Simulation summary

stannite Cu2CdSiTe4, gap: own, wavelength: 1550, thickness: 500; r2SCAN with independent particles and r2SCANh's gap, at 1550 nm; refractive index at 1550 nm, if that lies below the direct gap 3.16; birefringence at 1550 nm, if that lies below the direct gap 0.104